With r2SCAN + one-dimensional multiphonon theory with HSE06 coupling, we obtain for sodium replacing indium in bixbyite In2O3 (on the In site with 6 O neighbours at a mean 2.18 Å, net spin 1 μB at charge -1 and 0 μB at charge -2) (remark: one charge is never the lowest (negative U); the host also self-traps holes; from an extrapolated curve; near or past the s-wave limit, so it only shows fast capture; such values missed their lab check badly, and real capture can be far faster) a direct multiphonon capture cross-section at 300 K (hole capture at charge -2) of 3.6e-14 cm².